DFT results

Ga6Te3SeS2, point defect V_S⁰ in a sheet, 36 atoms per supercell / HSE06 (remark: doubtful) / electron affinity 4.57 eV
rhombohedral ZnSnN2 (zinc tin nitride) in #160, point defect Zn_Sn⁰, 28 atoms per supercell / PBE (remark: doubtful) / net spin moment of the cell 0.168 μB / largest spin moment on one atom 0.039 μB
CdZn2O3 in P63mc, neutral Zn vacancy (site 1 of 2), 48-atom cell, from the pure elements / r²SCAN / formation energy 5.92 eV
B20 nickel monosilicide, point defect Bi_Si, x_Bi = 25% / rev-vdW-DF2 / density of states within about 0.4 eV of the Fermi level 0.458 states/eV per atom